| Compound | Space group | System | Method | Result |
|---|---|---|---|---|
| zinc-blende GaN | - | N 1s XPS peak | hybrid DFT (HSE06) | binding energy from the valence band top 394.70 eV |
| molybdenite (MoS₂) | P6₃/mmc | Mo 3d XPS peak, reference: molybdenum, in space group 229 | DFT (r2SCAN) | binding energy from the valence band top 228.69 eV; binding energy shift 0.79 eV; initial state part of the shift 0.52 eV; screening part of the shift 0.27 eV |
| spinel ZnGa2O4 | Fd-3m | Ga 2p3/2 core level | hybrid DFT (HSE06) | binding energy from the valence band top 1111.58 eV |
| BeZnGe2As4 | I-4 | Zn 2p3/2 core level | hybrid DFT (HSE06) | binding energy from the valence band top 1018.55 eV |